DFT results

With r2SCAN, we obtain for Cs2SrSn4 (C2/m) a net moment of 0.00 μB per atom.

Calculations on AcAlF6 (R-3) with r²SCAN+rVV10 yield a net moment of 0.00 μB per atom.

Calculations on Li7Fe9O16 (P-1) with r²SCAN+U yield a net moment of 1.09 μB per atom.

Calculations on RbErS2 (R-3m) with r²SCAN+rVV10 (remark: 4f moments left out) yield a net moment of 0.00 μB per atom.

Calculations on La3Co (Pnma) with r2SCAN yield a net moment of 0.11 μB per atom.

With r²SCAN+U, we obtain for CuCoF6 (C2/c) a net moment of 0.25 μB per atom.

With r²SCAN+rVV10, we obtain for Rb2PbBr6 (Fm-3m) a net moment of 0.00 μB per atom.

Calculations on LiCoAl2 (P4/mmm) with PBE yield a net moment of 0.00 μB per atom.

Calculations on LiTlPdF6 (P312) with r2SCAN yield a net moment of 0.00 μB per atom.

Calculations on Fe4BeP (I422) with r2SCAN yield a net moment of 1.55 μB per atom.

Calculations on Cs2VF5 (P4/mmm) with r²SCAN+U yield a net moment of 0.00 μB per atom.

With PBEsol, we obtain for ScRh3B (P4/m) a net moment of 0.00 μB per atom.

Experiment gives CuFe2O4 (inverse spinel) a saturation moment per atom of 0.186 μB (0 K). Calculations on CuFe2O4 (copper ferrite) (I-4) with r2SCAN yield a net moment of 0.14 μB per atom.

Calculations on Cs2NiO3 (Cmcm) with r²SCAN+U yield a net moment of 0.00 μB per atom.

With r2SCAN, we obtain for NaZnH3 (C2/c) a net moment of 0.00 μB per atom.

Calculations on SrCdIn (P6_3/mmc) with r2SCAN yield a net moment of 0.00 μB per atom.